optB88-vdW//rev-vdW-DF2 run on reaction TaH(Cp)* → TaH* + (Cp)* on N-terminated ε-TaN(10-11) (remark: this method puts whole depositions too far uphill) finished: energy change of the surface reaction, each species adsorbed on its own = 1.13 eV
harmonic transition-state theory on rev-vdW-DF2 run on the reaction Si3H8* → SiH3SiH2* + SiH3* on Ni-terminated δ-Ni2Si(100) (axes b < a < c) precovered with 2.9 PF3 per nm², 1.05 nm² cell (remark: this method missed its lab check on clean surfaces' barriers; the layer rearranges into a higher form than its reference, and a lower one may exist; an adsorbate has partly split; it may split as it lands; the barrier may be too low, as DFT didn't follow the whole path) finished: log10 of the rate constant of the forward reaction in s⁻¹ at 200 °C = 9.1, log10 of the rate constant of the forward reaction in s⁻¹ at 300 °C = 9.7, log10 of the rate constant of the forward reaction in s⁻¹ at 400 °C = 10.1